* Al$_{4}$Bi$_{2}$SSe [I-4m2]: r²SCAN+D3(BJ) formation energy -0.17 eV per atom
* HNaTe [P4/nmm]: SevenNet-l3i5+D3(BJ) (machine-learned potential) formation energy -0.32 eV per atom
* Co$_{2}$Pb$_{3}$Y$_{3}$ [C2/m]: MS1 (remark: doubtful: it includes the strain energy of another functional's geometry) formation energy -0.36 eV per atom
* Cu$_{7}$W [Fm-3m]: PET-OMat-S (machine-learned potential) formation energy 0.33 eV per atom
* GeSn$_{11}$ [P31m]: LDA (remark: doubtful: it includes the strain energy of another functional's geometry) formation energy 0.03 eV per atom
* CaGaInMg$_{5}$ [C2/c]: LDA formation energy -0.18 eV per atom
* Hg$_{3}$Mg$_{4}$Se$_{3}$Te$_{4}$ [R3m]: r²SCAN formation energy -0.80 eV per atom
* Co$_{4}$IrZr [F-43m]: BLYP (remark: doubtful: it includes the strain energy of another functional's geometry) formation energy -0.24 eV per atom
* Al$_{3}$Zn$_{3}$Zr$_{2}$ [Pmmm]: r²SCAN formation energy -0.49 eV per atom
* AuPd$_{4}$Y [F-43m]: HSE formation energy -0.71 eV per atom
* Au$_{2}$Co$_{2}$GaSb [P-6m2]: GGA-PBEsol formation energy 0.09 eV per atom
* Ca4P2BrI [R-3m]: PET-MAD-S 1.6 (machine-learned potential) formation energy -1.77 eV per atom
* MgZn3Se4 [P-43m]: HSE formation energy -1.00 eV per atom
* AgBr$_{6}$Ti [P-1]: TM (remark: doubtful: it includes the strain energy of another functional's geometry) formation energy -0.92 eV per atom
* Br$_{6}$C$_{4}$ [C2/m]: r²SCAN (remark: doubtful: it includes the strain energy of another functional's geometry) formation energy 0.28 eV per atom
* In2GaAlSb4 [No. 38]: SCAN (remark: doubtful: it includes the strain energy of another functional's geometry) formation energy -0.17 eV per atom